Formula	Symmetry	Functional	Unit-cell edge length a [Å]	c [Å]	ρ [g/cm³]	Average nearest-neighbour interatomic distance [Å]
Cu$_2$Ga$_3$La	P6/mmm	DFT (PBEsol)	5.362	4.071	7.784	2.647